{"compound": "near-interface Ge dangling bond (back bonds: 2 Ge, 1 O) in HfO2 on Ge(001)", "system": "0.4 Å into the Ge from interface 2, the lower (001) face of Ge against HfO2, total charge 0, reaction: Ge• + H2O → Ge-OH + H", "method": "HSE06 hybrid DFT", "remark": "one path at one site in one model; the released atom ends up bonded, not free; may include a change elsewhere in the stack; not checked against measurements", "FS energy referenced to the separated reactants, neutral dangling bond and gas-phase H2O [eV]": 0.58}